Computed values

* Hf1 N1 [Fm$\bar{3}$m, #225], Pd diffusion by exchange with a vacancy, substituting for Hf, as a complex with a vacant Hf site: r²SCAN (remark: this method missed its lab check) activation energy of diffusion at a fixed vacancy concentration 3.04 eV
* Al1 Ir1 [Pm$\bar{3}$m, #221], Au diffusion by exchange with a vacancy, substituting for Ir, as a complex with a vacant Ir site: PBEsol on r²SCAN geometries (remark: the same calculation in r2SCAN missed its lab check; an upper bound) activation energy of diffusion at a fixed vacancy concentration 4.49 eV
* Ni2Al3 [P-3m1], Ge migration by the vacancy mechanism, on Al's site, paired with a vacancy of Al: RPBE on r²SCAN geometries (remark: the same calculation in r2SCAN missed its lab check; an upper bound) activation energy of diffusion at a fixed vacancy concentration 0.62 eV
* C1 W1 [P$\bar{6}$m2, #187], Au diffusion by exchange with a vacancy, substituting for C, as a complex with a vacant C site: RPBE on r²SCAN geometries (remark: the same calculation in r2SCAN missed its lab check; an upper bound) activation energy of diffusion at a fixed vacancy concentration 2.96 eV